Calculated properties

- bare α-Al2O3(0001), F atom (in F4W; bonded to W; one of 3 alike) of reacted WF6 (split into F4W (on Al and O) and 2 × F (on Al)), coverage 0.73 per nm²: PBEsol ΔSCF on r2SCAN+rVV10 geometries (remark: its lab check passed, but had no case like this; other products may be lower; less sure, as electrons probably drifted into a level that the hole pulls down) BE(F 1s) relative to E_vac of the surface prior to adsorption (single-line experimental calibration) 690.48 eV
- Ru (P6₃/mmc, #194), unsupported 2.99-nm-thick nanosheet with (0001) faces, made, 14 atomic planes, ordered array of 7.9 O adatoms per nm² on the upper surface, at 300 K, current flow in the [11-20] direction: RPBE on rescaled r2SCAN geometries (remark: not checked against measurements; a slightly lower magnetic state may exist) Sharvin conductance per unit width with EF shifted by -0.2 eV 47.9 G₀/nm, Sharvin conductance per unit width with EF shifted by -0.1 eV 48.6 G₀/nm, Sharvin conductance per unit width with EF shifted by +0.1 eV 50.3 G₀/nm, Sharvin conductance per unit width with EF shifted by +0.2 eV 51.1 G₀/nm
- In substituting for B in free-standing single-layer h-BN: r2SCAN+rVV10 (remark: the electrons may not be bound; the conduction band edge is a weakly bound state; such values missed their lab check) (-/2-) defect level below the bottom of the conduction band -0.44 eV
- acac-release step SiH₂OC(CH₃)(CHC(CH₃)(O))* ⟶ acac* + SiH₂* at the Mo(110) surface, acac: acetylacetonate: rev-vdW-DF2 transition-state O–Si bond length for the bond being broken 2.23 Å, imaginary frequency of the transition state (magnitude, rigid slab) 83 cm-1, q_Bader(ads) at the TS -1.86 e, E_ZPE(TS) − E_ZPE(IS) -0.02 eV
- VSi2 (P6222), (10-12) surface, outer planes as cut: VSi/Si/Si2/Si at depths of 0.0/0.4/0.8/1.3 Å: optB88-vdW//rev-vdW-DF2 (remark: not checked against measurements) vacuum work function 4.61 eV [lab value: VSi2 (P6222): work function 3.2 eV (298 K)]
- surface reaction TaF₅(ads) + AlCl₃(ads) → AlCl₃F(ads) + TaF₄(ads) on Al-terminated Al₃Ta(110): r2SCAN+rVV10//rev-vdW-DF2 (remark: this method puts whole depositions too far uphill) reaction energy with each species adsorbed separately -0.20 eV
- an isolated pair of neutral Si and Sb atoms, lowest electronic state found, classical scattering by the repulsive part of the potential, by centre-of-mass energy: scalar-relativistic ωB97M-V (remark: not checked against measurements; the basis may hold a barely bound electron too tightly) σm at 3000 eV 0.591 Å²
- an N vacancy near the interface of SiO2 on Si3N4, 6.2 Å into the amorphous Si3N4 from interface 2, at a site bonded to 3 Si: TASK (remark: one site in one model; the glass itself may hold the carrier; a nearby site is lower; a lower state of another sort isn't counted; includes a wider rearrangement of the stack; not converged with the cell's size; the same calculation in HSE06 missed its lab check) E(+3/+1) − EV, with EV of amorphous Si₃N₄ 0.13 eV
- transition state for the gas-phase protolysis reaction SiH₃CH₃ + HCl → SiH₃Cl + CH₄, S = 0 pathway: ωB97X-D3(BJ) imag. freq. (abs. value) 592 cm-1, d(Si–H) of the additional bond between the reactants 1.80 Å, MBO(Si–H) for the additional bond between reactants 1 and 2 0.18, total Hirshfeld charge of the reactant 1 fragment 0.27 e
- dissociative attachment process e + RuHF₃ → H + RuF₃⁻ in the gas phase: CCSD(T)//ωB97X-D3(BJ) (remark: not checked against measurements; a ground state's spin is unsure) thermochemical threshold at 0 K -0.80 eV
- aqueous Si–Si hydrolysis of the silicon model cluster Si(SiH₃)(OH)₂–SiH₃, in pure water, 3 extra waters treated explicitly, associative pathway other than the most favorable one found: ωB97M-V/C-PCM//B3LYP-D4 (remark: this method missed its lab check) ΔG‡ at 25 °C (maximum rise in G from the reactants or any prior minimum) 103.5 kJ mol⁻¹
- zinc-blende GaP (F-43m), interstitial Ga, charge +2, spin 1/2, about Td symmetry: DD-PBE0 on HSE06 geometries total gallium spin population 0.60 electrons, total phosphorus spin population 0.40 electrons
- H₂SO₄-promoted Si–N hydrolysis of the silicon nitride model cluster Si(NH₂)₃-NHSiH₃ in water, 3 additional explicit water molecules, 1 M preassociated etchant, associative pathway: ωB97M-V/SMD//B3LYP-D4 (remark: this method missed its lab check; the vibrations don't confirm a saddle) electronic energy of the sixth transition state relative to the separated reactants (H transfer) -164.7 kJ/mol
- gaseous GaBrI, name: bromoiodogallium: B2GP-PLYP-D3(BJ)//ωB97X-D3(BJ) (remark: not checked against measurements; probably a little low, as the bonds to iodine come out too short) EA_vert 2.39 eV, anion VDE 3.48 eV
- O vacancy with added F near the interface of SiO2 on the polar faces of 4H-SiC, 0.9 Å into the a-SiO₂ from interface 1, (0001) Si face of 4H-SiC in contact with SiO₂: HSE06 (remark: one site in one model; the passivant doesn't stay bonded at the defect; not checked against measurements) binding energy (positive if bound) relative to interstitial F 3.2 Å into the amorphous SiO2 (Fermi level at the CBM of 4H-SiC) 0.72 eV
- gas-phase dissociative ionization e⁻ + SiH2(SMe) → SiH2 + SMe⁺ + 2 e⁻: r2SCAN-D4//ωB97X-D3(BJ) (remark: not checked against measurements) thermochemical threshold at 0 K 12.09 eV